[r2SCAN] NiSi in Pnma, interstitial Si (remark: not checked against measurements; its lowest form is Si on Ni's site plus Ni interstitial): migration volume along a = -0.9 Å3, harmonic transition state theory (hTST) attempt frequency for jumps along a = 140 THz, magnitude of the unstable-mode frequency at the saddle point along the a direction = 4.5 THz
[r2SCAN] diplatinum silicide in I4/mmm, Pt self-interstitial (remark: not checked against measurements): ΔV_m for basal-plane hops = 5.0 Å3, in-plane attempt frequency ν* (Vineyard), basal plane = 3.5 THz, modulus of the saddle-point imaginary phonon frequency for migration perpendicular to the c axis = 0.9 THz
[r2SCAN] Ru2Al3 in I4/mmm, interstitial Al (remark: not checked against measurements; a lower path may exist; uses lower magnetic states in which it wasn't relaxed): pressure derivative of the migration enthalpy, ∂H_m/∂p, for hops along c = 2.0 Å3, Vineyard attempt frequency along c = 2.4 THz, magnitude of the imaginary frequency at the saddle point along c = 3.5 THz
[r2SCAN] Ir in Fm-3m, Ir vacancy (remark: not checked against measurements): ΔV_m = 3.5 Å3, attempt frequency from Vineyard theory = 67 THz, absolute value of the saddle-point imaginary phonon frequency = 2.4 THz
[r2SCAN] Al3Lu in Pm-3m, Al-Lu divacancy (remark: not checked against measurements; a lower path may exist): ΔV_m = 4.6 Å3, attempt frequency from Vineyard theory = 25 THz, absolute value of the saddle-point imaginary phonon frequency = 1.7 THz
[r2SCAN] niobium disilicide in P6₂22, Nb vacancy (remark: not checked against measurements; a lower path may exist): pressure derivative of the migration enthalpy, ∂H_m/∂p, for hops along c = 9.3 Å3, Vineyard attempt frequency along c = 45 THz, magnitude of the imaginary frequency at the saddle point along c = 1.3 THz
[r2SCAN] lutetium monosilicide in Cmcm, Lu–Si vacancy pair (remark: not checked against measurements; a lower path may exist): ΔV_m (b axis) = 5.0 Å3, attempt frequency for hops along the b axis (Vineyard theory) = 4.8 THz, magnitude of the imaginary frequency at the saddle point along b = 1.5 THz
[r2SCAN] tantalum trialuminide in I4/mmm, Ta_Al-V_Al pair, D0₂₂ phase (remark: not checked against measurements): ΔV_m for basal-plane hops = 1.8 Å3, in-plane attempt frequency ν* (Vineyard), basal plane = 15 THz, modulus of the saddle-point imaginary phonon frequency for migration perpendicular to the c axis = 3.9 THz
[r2SCAN] Os₂Al₃ in I4/mmm, Os–Al vacancy pair (remark: not checked against measurements; a lower path may exist; uses lower magnetic states in which it wasn't relaxed): ΔV_m for basal-plane hops = 7.3 Å3, modulus of the saddle-point imaginary phonon frequency for migration perpendicular to the c axis = 2.7 THz
[r2SCAN] YSi in Cmcm, interstitial Si (remark: not checked against measurements; a lower path may exist): ΔV_m (b axis) = 4.5 Å3, attempt frequency for hops along the b axis (Vineyard theory) = 7.6 THz, magnitude of the imaginary frequency at the saddle point along b = 3.8 THz
[r2SCAN] scandium trialuminide in Pm-3m, Al_Sc-V_Sc pair (remark: not checked against measurements): ΔV_m = 11.4 Å3, attempt frequency from Vineyard theory = 150 THz, absolute value of the saddle-point imaginary phonon frequency = 2.7 THz
[r2SCAN] zirconium disilicide in Cmcm, Si_Zr-V_Zr pair (remark: not checked against measurements; a lower path may exist): ΔV_m (b axis) = 16.8 Å3, attempt frequency for hops along the b axis (Vineyard theory) = 140 THz, magnitude of the imaginary frequency at the saddle point along b = 2.9 THz
[r2SCAN] iridium monosilicide in Pnma, Si vacancy (remark: not checked against measurements; the perfect crystal would probably distort at 0 K; a lower path may exist; the crystal distorts easily, so it may depend on the cell): migration volume along a = 3.1 Å3, magnitude of the unstable-mode frequency at the saddle point along the a direction = 2.3 THz
[r2SCAN] ditantalum silicide in I4/mcm, Si vacancy (remark: not checked against measurements; a lower path may exist): ΔV_m for basal-plane hops = 12.7 Å3, in-plane attempt frequency ν* (Vineyard), basal plane = 16 THz, modulus of the saddle-point imaginary phonon frequency for migration perpendicular to the c axis = 2.7 THz
[r2SCAN] hafnium disilicide in Cmcm, Hf vacancy (remark: not checked against measurements; a lower path may exist): ΔV_m (b axis) = 16.7 Å3, attempt frequency for hops along the b axis (Vineyard theory) = 180 THz, magnitude of the imaginary frequency at the saddle point along b = 2.2 THz
[r2SCAN] Cu₃Al in Pmmn, Cu self-interstitial, axes labelled so that a is shorter than b (remark: not checked against measurements): pressure derivative of the migration enthalpy, ∂H_m/∂p, for hops along c = 0.3 Å3, Vineyard attempt frequency along c = 1.9 THz, magnitude of the imaginary frequency at the saddle point along c = 0.9 THz
[r2SCAN] RuAl in Pm-3m, interstitial Al (remark: not checked against measurements; its lowest form is Al on Ru's site plus Ru interstitial; a lower path may exist; uses lower magnetic states in which it wasn't relaxed): ΔV_m = -1.1 Å3, attempt frequency from Vineyard theory = 7.7 THz, absolute value of the saddle-point imaginary phonon frequency = 2.2 THz
[r2SCAN] Cu₂Al₃ in P-3m1, Al vacancy (remark: not checked against measurements; its lowest form is Cu vacancy plus Cu on Al's site): pressure derivative of the migration enthalpy, ∂H_m/∂p, for hops along c = 7.5 Å3, Vineyard attempt frequency along c = 1.6 THz, magnitude of the imaginary frequency at the saddle point along c = 3.2 THz
[r2SCAN] Mo3Al in Pm-3n, Al on Mo's site paired with one Mo vacancy (remark: not checked against measurements): ΔV_m = 3.2 Å3, attempt frequency from Vineyard theory = 150 THz, absolute value of the saddle-point imaginary phonon frequency = 4.0 THz
[r2SCAN] cobalt monosilicide in P2₁3, Si self-interstitial (remark: not checked against measurements; its lowest form is Si on Co's site plus Co interstitial): ΔV_m = 0.0 Å3, attempt frequency from Vineyard theory = 53 THz, absolute value of the saddle-point imaginary phonon frequency = 2.5 THz
[r2SCAN] zirconium monosilicide in Cmcm, Zr_Si-V_Si pair (remark: not checked against measurements): pressure derivative of the migration enthalpy, ∂H_m/∂p, for hops along c = 4.6 Å3, Vineyard attempt frequency along c = 26 THz, magnitude of the imaginary frequency at the saddle point along c = 1.9 THz
[r2SCAN] Ru2Si in Pnma, Ru-Si divacancy (remark: not checked against measurements; its lowest form is 2 × Ru vacancy plus Ru on Si's site; a lower path may exist; uses lower magnetic states in which it wasn't relaxed): pressure derivative of the migration enthalpy, ∂H_m/∂p, for hops along c = 0.4 Å3, Vineyard attempt frequency along c = 450 THz, magnitude of the imaginary frequency at the saddle point along c = 3.9 THz
[r2SCAN] Ni₂Al₃ in P-3m1, Ni_Al-V_Al pair (remark: not checked against measurements; its lowest form is Ni vacancy plus 2 × Ni on Al's site; a lower path may exist): pressure derivative of the migration enthalpy, ∂H_m/∂p, for hops along c = 6.8 Å3, Vineyard attempt frequency along c = 0.96 THz, magnitude of the imaginary frequency at the saddle point along c = 3.9 THz
[r2SCAN] titanium disilicide in Cmcm, Ti self-interstitial (remark: not checked against measurements; its lowest form is Ti on Si's site plus Si interstitial; a lower path may exist; uses lower magnetic states in which it wasn't relaxed): ΔV_m (b axis) = 2.0 Å3, attempt frequency for hops along the b axis (Vineyard theory) = 29 THz, magnitude of the imaginary frequency at the saddle point along b = 2.0 THz
[r2SCAN] titanium trialuminide in I4/mmm, Ti self-interstitial, D0₂₂ phase (remark: not checked against measurements; its lowest form is Ti on Al's site plus Al interstitial; uses lower magnetic states in which it wasn't relaxed): ΔV_m for basal-plane hops = 4.1 Å3, in-plane attempt frequency ν* (Vineyard), basal plane = 15 THz, modulus of the saddle-point imaginary phonon frequency for migration perpendicular to the c axis = 3.2 THz
[r2SCAN] hafnium monosilicide in Pnma, Hf_Si-V_Si pair (remark: not checked against measurements; uses lower magnetic states in which it wasn't relaxed): pressure derivative of the migration enthalpy, ∂H_m/∂p, for hops along c = 12.0 Å3, Vineyard attempt frequency along c = 4.0 THz, magnitude of the imaginary frequency at the saddle point along c = 2.7 THz
[r2SCAN] Ni5Al3 in Cmmm, Al on Ni's site paired with one Ni vacancy, with the a axis shorter than b (remark: not checked against measurements; a lower path may exist): migration volume along a = 4.1 Å3, harmonic transition state theory (hTST) attempt frequency for jumps along a = 20 THz, magnitude of the unstable-mode frequency at the saddle point along the a direction = 3.9 THz
[r2SCAN] Mo5Si3 in I4/mcm, interstitial Mo (remark: not checked against measurements; its lowest form is Mo on Si's site plus Si interstitial): ΔV_m for basal-plane hops = 2.5 Å3, in-plane attempt frequency ν* (Vineyard), basal plane = 1.8 THz, modulus of the saddle-point imaginary phonon frequency for migration perpendicular to the c axis = 2.4 THz
[r2SCAN] AuAl in P2₁/m, Au_Al-V_Al pair, angle between the a and c axes of 92° (remark: not checked against measurements; a lower path may exist): activation volume of migration across (001) = 6.3 Å3, Vineyard effective frequency ν* across (001) = 6.1 THz, absolute value of the unstable-mode frequency at the transition state across (001) = 1.3 THz
[r2SCAN] copper dialuminide in I4/mcm, Al_Cu-V_Cu pair (remark: not checked against measurements): pressure derivative of the migration enthalpy, ∂H_m/∂p, for hops along c = 1.5 Å3, Vineyard attempt frequency along c = 26 THz, magnitude of the imaginary frequency at the saddle point along c = 3.3 THz
[r2SCAN] rhodium silicide in P2₁3, Rh–Si vacancy pair (remark: not checked against measurements; a lower path may exist): ΔV_m = -1.1 Å3, attempt frequency from Vineyard theory = 53 THz, absolute value of the saddle-point imaginary phonon frequency = 3.3 THz